Simulation summary

formula	space group	theory	remark	result	experiment
monoclinic Pd4CoMn2	P2/m	r2SCAN meta-GGA	the magnetic order is undecided	largest atomic moment 4.13 μB; magnetisation 1.01 T; size of the spin polarisation at Fermi level 34 %; lead of parallel spins over the best other order -30 meV per magnetic atom	-
Ba2CaTeO6	Fm-3m	HSE06 hybrid DFT	-	computed least direct gap 5.36 eV; computed band gap with spin-orbit coupling 5.36 eV; density 6.03 g/cm³; energy above competing phases -76 meV/atom	density = 6.04 g/cm³ (perovskite-type, X-ray density)
antifluorite Ca2Si	-	AFQMC on cohesion (against r2SCAN)	-	correction by AFQMC to the cohesive energy -0.21 eV per atom	-
tetragonal ZrNaRbF6	P4/nmm	r2SCAN meta-GGA	-	volume 17.8 Å³/atom	-
tetragonal YCa4SbAs2	I4/mcm	GGA-PBE	-	density 3.88 g/cm³; energy above competing phases 65 meV/atom; cohesive energy 3.59 eV/atom; states at Fermi level 0.57 per eV per atom	-
rhombohedral NaCsO	R-3m	vdW-DF3-opt2	-	density 4.13 g/cm³; energy above competing phases 13 meV/atom	-
cubic TaNa3S4	P-43n	HSE06 hybrid DFT	-	computed least direct gap 3.46 eV	-
monoclinic AlSrSbTe4	P2/c	r2SCAN meta-GGA	-	formation energy -0.78 eV/atom	-